Computed values

With r2SCAN+rVV10, we obtain for the band of the Si-O stretch of OH bonded to Si (mixed with the motion of the slab's own bonds; bend of OH bonded to Si; 6 modes per cell) at the reacting site before the step O-H* + O-MoCl4* → (O)2MoCl3* + HCl (earlier: MoCl5 binds at O-H and loses Cl as HCl) on amorphous SiO<sub>2</sub> surface carrying 4.1 × 10¹⁴ OH/cm² (cell area 1.5 nm²) (remark: one small patch, and a learned potential made the glass) a participation of the named motion in the band of 54 %.